| crystal | symmetry | case | theory | result | experimental value |
|---|---|---|---|---|---|
| CsAlTi2O6 | P-1 | - | r2SCAN+rVV10 | modulus of elasticity in shear 35.8 GPa; E 93.8 GPa | - |
| Cr<sub>8</sub>NiZn | P4mm, tetragonal | no spin | GGA-PBE | enthalpy of formation 0.07 eV per atom | - |
| Na<sub>4</sub>PdAuH<sub>4</sub> | P4/mmm, tetragonal | wavelength: 633, thickness: 10 | r2SCAN, for the best-conducting or the mean polarisation | lowest plasmon resonance energy (max-conductivity or avg. polarization) 2.98 eV; interband onset energy (interband ε₂ = 1, best-conducting or average polarisation) 0.59 eV | - |
| TlCuAu<sub>4</sub>S<sub>3</sub> | Ibam, orthorhombic | - | r2SCAN+rVV10 | ρ 10.15 g cm⁻³; cohesive energy E<sub>c</sub> 3.59 eV per atom | - |
| UOsSi | P6<sub>3</sub>/mmc, hexagonal | - | r²SCAN | ρ 13.79 g cm⁻³; energy relative to the most stable decomposition products 84 meV per atom; cohesive energy E<sub>c</sub> 6.58 eV per atom; DOS(E<sub>F</sub>) 0.88 per eV per atom | - |
| BaRu2O5F2 | C2 | - | r²SCAN | enthalpy of formation -1.89 eV per atom | - |
| Co<sub>3</sub>Fe<sub>2</sub>F<sub>15</sub> | P-1, triclinic | - | r2SCAN+U | ρ 3.31 g cm⁻³; energy relative to the most stable decomposition products 22 meV per atom | - |
| Ti<sub>4</sub>NbGaTe<sub>2</sub> | C2/m, monoclinic | - | r²SCAN | bulk modulus B 134 GPa | - |
| ceria (CeO<sub>2</sub>) | - | no spin | GGA-PBE | ρ 7.01 g cm⁻³; cohesive energy E<sub>c</sub> 6.97 eV per atom | CeO2 (Fm-3m): density = 7.22 g/cm³ |
| P<sub>4</sub>N<sub>4</sub>Cl<sub>8</sub> | P-4, tetragonal | - | r2SCAN+D4 | enthalpy of formation -0.74 eV per atom | P4N4Cl8 (phase not stated): formation enthalpy = -259.2 kcal/mol (relative to white phosphorus) |
| BaCaHgAs<sub>2</sub> | C2/m, monoclinic | - | r2SCAN+rVV10 | ρ 5.40 g cm⁻³; cohesive energy E<sub>c</sub> 3.23 eV per atom | - |
| RhPd<sub>2</sub>Pt<sub>5</sub> | I4/mmm, tetragonal | - | GGA-PBE | magnetic moment 0.00 μB/atom | - |
| Zr<sub>3</sub>Si<sub>2</sub>B<sub>4</sub> | Cmmm, orthorhombic | - | GGA-PBE | atomic volume 12.2 Å³ per atom | - |
| chalcopyrite LiGaTe<sub>2</sub> | - | - | r²SCAN | magnetic moment 0.00 μB/atom | - |
| RbNa<sub>2</sub>As | Fm-3m, cubic | - | r²SCAN | magnetic moment 0.00 μB/atom | - |
| Ni2Te3O8 | C2/c | - | r2SCAN+rVV10 | computed E<sub>g</sub>^dir 2.52 eV | - |